First-principles data

HF₂⁻ attack on an AlCl₂(H₂O)-NHAl(OH)₂(H₂O) cluster representing AlN with Al–N bond rupture in aqueous medium, 3 additional explicit H₂O, etchant at 1 mol L⁻¹, path starting with binding of the new group at the metal center by LC-ωPBE-D3(BJ)/SMD//B3LYP-D4 (remark: this method missed its lab check; the metal has fewer neighbors than in many solids, so may react far more easily than its film; the metal may hold too few waters; ωB97M-V's barriers on metals are below measured ones; forms with a further bridge, which can be much lower, were left out) => activation free energy at 25 °C (largest rise from the reactants or any earlier minimum) 51.1 kJ/mol, log10(k_Eyring/s⁻¹) per bond at 25 °C with 1 mol/L etchant 3.8
superlattice of alternating (001) layers of perovskite SrTiO₃ and SrHfO₃, (1,3) stacking, σ = 0, Pc, pseudocubic setting, a ≤ b by DFT (PBEsol) (remark: not checked against measurements; the cell is polar, so this may be a frozen ferroelectric's response; omits the quantum motion that keeps real SrTiO3 non-polar) => P_ionic from formal oxidation states 7.5 μC/cm²
gaseous CoCp(vtms), name: (cyclopentadienyl)(vinyltrimethylsilane)cobalt by r2SCAN-D4//ωB97X-D3(BJ) (remark: not checked against measurements; a ground state's spin is unsure) => ionization energy (adiabatic) 6.66 eV
gas-phase insertion pathway from RhCl₃ + GeH₂ to Rh(GeH₂Cl)Cl₂ by PW6B95-D3(BJ)//ωB97X-D3(BJ) (remark: the same calculation in ωB97M-V missed its lab check on transition metals' reaction enthalpies; a ground state's spin is unsure) => enthalpy of reaction at 298 K -322.1 kJ/mol
pristine monoclinic ZrO₂(-111), C atom (bonded to 3 H and S) of intact adsorbed MeSH, at a coverage of 0.75/nm² by r2SCAN ΔSCF on r2SCAN+rVV10 geometries (remark: its lab check passed, but had no case like this; at best metastable, as a reacted form is lower) => binding energy Eb of the carbon 1s level with respect to the vacuum level of the surface without adsorbates (calibrated to one measured line) 290.88 eV
β-Ga2O3 (C2/m), Au on Ga's site, charge -1, spin 1/2, on the Ga site with 6 O at a mean 2.00 Å, about C1 symmetry, nucleus: Ga with 4 O at 1.80 to 1.86 Å, 3.37 Å from the atom with the most spin by HSE06 hybrid DFT (remark: the isotropic part lacks core polarization) => gallium-69 hyperfine parameter along the principal axis of weakest coupling 11.6 MHz, middle principal value of A(⁶⁹Ga) by magnitude 12.2 MHz, ⁶⁹Ga A-tensor eigenvalue of largest magnitude 18.2 MHz
hexagonal AlV₂C (P6₃/mmc), bound B–vacancy pair, with the vacancy on the C site,, 6-fold V-coordinated B, relative to the defect-free host, chemical potentials of α-rhombohedral B and pure C by r2SCAN meta-GGA (remark: not checked against measurements) => E_sol (no ZPE) 0.78 eV
CH2NCCH adsorbed on Al/Cu-terminated θ-CuAl2(101) by RPBE//rev-vdW-DF2 (remark: the same calculation in rev-vdW-DF2 missed its lab check) => adsorption energy ΔE_ads (exothermic negative) -1.64 eV, formation energy E_f with respect to gaseous CH₄, NH₃ and H₂ 5.83 eV